Calculated properties

learned potential, on a structure that it relaxed and DFT didn't run on beta-brass (CuZn) (space group Pm-3m, no. 221), (110) slab finished: adsorption energy of Cl by a learned potential, which relaxed the structure = -0.97 eV, adsorption energy of OH by a learned potential, which relaxed the structure = -0.06 eV, adsorption energy of Cl less that of OH by a learned potential, which relaxed the structure = -0.91 eV
PET-MAD, on a structure that it relaxed and DFT didn't run on Ti2Be2C3 (space group R-3m), (0001) surface finished: adsorption energy of Cl by a learned potential, which relaxed the structure = -0.82 eV, adsorption energy of OH by a learned potential, which relaxed the structure = -0.26 eV, adsorption energy of Cl less that of OH by a learned potential, which relaxed the structure = -0.57 eV
PET-MAD, on a structure that it relaxed and DFT didn't run on (210) MgCuSb surface (space group Pnma, no. 62) finished: adsorption energy of Cl by a learned potential, which relaxed the structure = -1.69 eV
PET-MAD, on a structure that it relaxed and DFT didn't run on (101) MgNiAs surface (space group Pnma, no. 62) finished: adsorption energy of Cl by a learned potential, which relaxed the structure = -2.25 eV